Simulation summary

Rh₂BaSb₂ in I4/mmm was studied in PET-OMat-S (machine-learned potential), where its volume equals 25.5 Å³ per atom.
Al₃Ru in P3̄m1 was studied in WC, where its density of states within about 0.2 eV of the Fermi level equals 0.561 states/eV per atom.
Hf₃N₂ in C2/m was studied in HSE06+D3(BJ), where its density of states within about 0.4 eV of the Fermi level equals 0.220 states/eV per atom and its highest zone-centre vibration of the computed cell equals 562.7 cm⁻¹.
Within SevenNet-0+D3(BJ) (machine-learned potential), ZrTeHBr in R3m is found to have an elastic constant C44 of 9.55 GPa and a Poisson's ratio (Hill average) of 0.311.
Within PBEsol, Al₂Cd₃La in P6/mmm is found to have an elastic constant C33 of 124.6 GPa, an elastic constant C44 of 33.26 GPa, a Drude plasma energy (mean over directions) of 4.702 eV, a Drude plasma energy (in the basal plane) of 4.668 eV, a Drude plasma energy (along c) of 4.768 eV and a resistivity times mean free path, ρλ (mean over directions) of 14.10 10⁻¹⁶ Ω m².
Within WC, InCoNiSc in F4̄3m is found to have a density of states within about 0.2 eV of the Fermi level of 0.605 states/eV per atom, a mean Fermi velocity of 3.716 10⁵ m/s, a spin polarisation near the Fermi level of -1.39 % and a largest spin moment on one atom of 0.768 μB.
Sr4PbO5 in I4 was studied in r2SCAN+rVV10, where its computed band gap equals 3.06 eV.
Within BEEF-vdW, Zr2MoPd in P4/mmm is found to have a resistivity times mean free path, ρλ (mean over directions) of 13.89 10⁻¹⁶ Ω m², a resistivity times mean free path, ρλ (in the basal plane) of 13.07 10⁻¹⁶ Ω m², a resistivity times mean free path, ρλ (along c) of 15.88 10⁻¹⁶ Ω m², a Poisson's ratio (Hill average) of 0.344, a longitudinal speed of sound in a polycrystal of 4.917 km/s and a transverse speed of sound in a polycrystal of 2.397 km/s.
Within rVV10, VCu₂S₄ in P4̄2m is found to have a volume of 21.0 Å³ per atom.
half-Heusler GaPtTa was studied in r2SCAN (remark: doubtful), where its hole mass (harmonic mean over directions) equals 0.493 m_e.
AlHfSc₂N in P4/mmm (cell parameters taken from Sc₂TiAlN) was studied in r2SCAN, where its mean distance to the nearest neighbour equals 2.309 Å and its mean distance from the Hf site to its 2 nearest neighbours equals 2.072 Å.
ZnMg₃Ge₂O₈ in R3̄m was studied in BLYP (remark: doubtful: it includes the strain energy of another functional's geometry), where its formation energy equals -2.20 eV per atom.
Within HSE06, VSrO₂ in C2/m is found to have a formation energy of -2.53 eV per atom.
PoSe₂ in C2/m was studied in HSE06+D3(BJ), where its volume equals 27.1 Å³ per atom.
Within r2SCAN, Bi₂Mg₃CaN₆ in P1 (remark: doubtful) is found to have a hole mass (harmonic mean over directions) of 2.686 m_e.
Within MACE-MPA-0 (machine-learned potential), double perovskite GdBa₂SbO₆ (remark: without LO-TO splitting) is found to have a highest zone-center phonon of 713 cm⁻¹.
TiGa₂CaO₆ in R3 was studied in PBEsol (remark: doubtful), where its hole mass (harmonic mean over directions) equals 2.962 m_e.
Within PBEsol, Mn₅Mg₂Se₂Te₅ in R3m (remark: not the ground state) is found to have a computed band gap of 0.00 eV.
B2 AlRh in Pm3̄m (under uniaxial strain of +2% in the [110] direction, other dimensions fixed) was studied in r2SCAN, where its lowest optical phonon at the zone centre (negative if imaginary) equals 262.9 cm⁻¹.
Within HSE06, Ga2Te3 in Imm2 is found to have a computed band gap of 0.97 eV. As measured, Ga2Te3 (sphalerite type, F-43m) has a band gap of 1.1 eV.
HfSi₂GeO₈ in Cmm2 was studied in GW (G0W0@r2SCAN), where its computed band gap equals 5.30 eV.
RbSnH in Ama2 was studied in HSE06, where its formation energy equals -0.18 eV per atom.
Within r2SCAN, CoCu₂Ba₂O₂Se₂ in I4/mmm (remark: doubtful) is found to have an elastic constant C44 of 19.54 GPa, a Poisson's ratio (Hill average) of 0.363, a longitudinal speed of sound in a polycrystal of 3.915 km/s, a transverse speed of sound in a polycrystal of 1.817 km/s and an elastic Debye temperature of 230.7 K.
Within SevenNet-l3i5 (machine-learned potential), Ba₂Se₃ in Cmc2₁ is found to have a formation energy of -1.63 eV per atom.
Within OFR2, Mo3SnS7Te in P3m1 (+1% uniaxial strain along [1-100]) is found to have a computed band gap of 0.00 eV.
Within PBEsol, ZrSc₃ in P4/mmm is found to have a phonon-limited resistivity at 300 K of 63.8 μΩ cm.
Within LDA, Cu₂Cd₂Ca₃As₄ in P3̄m1 ((112̄0) biaxial strain, ε = -1.5%) is found to have an energy relative to the unstrained cell of 3.956 meV/atom and a mean in-plane stress, positive in tension of -2.110 GPa.
Within LDA (VWN), B₄N₃P in Pm is found to have a computed smallest direct gap of 1.678 eV.
IrCo₂V₃ in C2/m was studied in OFR2, where its formation energy equals -0.28 eV per atom.
AgMgSe₂O₆ in C2/m (ε_[100] = +2.4%, uniaxial) was studied in PBEsol (remark: without LO-TO splitting), where its highest zone-center phonon equals 897 cm⁻¹.
Within DD-RSH-CAM, SrAsH in P21/m is found to have a computed band gap of 1.45 eV.
Within SevenNet-0 (machine-learned potential), AlNiCu in P4mm (remark: without LO-TO splitting) is found to have a highest zone-center phonon of 355 cm⁻¹.